r²SCAN run on Sc3Zr2N4 [C2/m] finished: energy of formation = -1.87 eV per atom
r²SCAN run on Gd2OsAg [P4/mmm] finished: energy of formation = -0.24 eV per atom
vdW-DF-cx run on Ca7Tl2AlO2 [Cmmm] finished: energy of formation = -1.27 eV per atom
HSE06 run on CeTeO5 [C2/c] finished: energy of formation = -1.98 eV per atom
r2SCAN+U run on Ba3Fe2TiO8 [Ama2] finished: energy of formation = -2.71 eV per atom
r2SCAN+rVV10 run on Ba4SrO5 [I4/m] finished: energy of formation = -2.86 eV per atom
r²SCAN run on LaCd9Al2 [I41/amd] finished: energy of formation = -0.12 eV per atom
r²SCAN run on Ag2TiIn [Fm-3m] finished: energy of formation = -0.02 eV per atom
r²SCAN run on ErAlO3 (erbium aluminate) [Pnma] finished: energy of formation = -3.69 eV per atom
r2SCANh run on CaIn2O4 (calcium indate) [P21/c] finished: energy of formation = -2.11 eV per atom
r²SCAN run on antifluorite beryllium carbide finished: energy of formation = -0.29 eV per atom [measured: formation enthalpy = -117.15 kJ/mol (298.15 K)]
r2SCAN+U run on LiCrMo2O8 [P-1] finished: energy of formation = -2.11 eV per atom
r²SCAN run on MgCd2ZnO4 [Imma] finished: energy of formation = -1.70 eV per atom
r²SCAN run on Y4MgAg3 [Pmmm] finished: energy of formation = -0.26 eV per atom
r²SCAN run on pyrochlore lanthanum dititanate finished: energy of formation = -3.58 eV per atom
r²SCAN run on Sc7Au2Se2 [Imm2] finished: energy of formation = -1.02 eV per atom
r²SCAN run on Y2Ga3 [Cmcm] finished: energy of formation = -0.77 eV per atom
r2SCAN+rVV10 run on InI7 [P-1] finished: energy of formation = -0.28 eV per atom
r²SCAN run on Sc3Mg2Tc [P-3m1] finished: energy of formation = -0.07 eV per atom
r²SCAN run on Ca4Ti3SnSi4O20 [P-1] finished: energy of formation = -3.18 eV per atom
r2SCAN+rVV10 run on Nb8Mo [Fmmm] finished: energy of formation = -0.03 eV per atom
r²SCAN run on SmAgSe2 [P-421m] finished: energy of formation = -1.43 eV per atom
r2SCAN+rVV10 run on Cu2ZnSnTe2S2 [C2] finished: energy of formation = -0.38 eV per atom
r²SCAN run on antiperovskite La3PbC finished: energy of formation = -0.58 eV per atom